First-principles data

We ran r2SCAN on CaAg$_2$Se$_2$ (I4/mmm, tetragonal) (same cell size and shape as SrAg$_2$Se$_2$) and found that its median photon energy hν for optical transitions is 3.851 eV.

We ran PBEsol on Sr$_2$AlNbO$_6$ (Fm-3m, cubic) and found that its median photon energy hν for optical transitions is 8.290 eV.

When Li2TiTeO6 (Fm-3m) is calculated with PBEsol, the median photon energy hν for optical transitions is 6.021 eV.

When SrMg2Bi2 (I4/mmm) is calculated with r2SCAN, the median photon energy hν for optical transitions is 2.958 eV.

We ran r2SCAN+D3(BJ) on SnSe$_2$ (Fd-3m, cubic) and found that its median photon energy hν for optical transitions is 4.777 eV and its energy relative to the 1T phase is 5.63 meV/atom.

When ScCuO$_2$ (C2/m, monoclinic) is calculated with CAM-B3LYP, the median photon energy hν for optical transitions is 11.41 eV.

We ran PBEsol on CaBiO$_2$I (I4mm, tetragonal) (same cell size and shape as PbBiO$_2$I) and found that its median photon energy hν for optical transitions is 5.577 eV.

We ran r2SCAN on NaGaO$_2$ (R-3m, rhombohedral) and found that its median photon energy hν for optical transitions is 8.302 eV.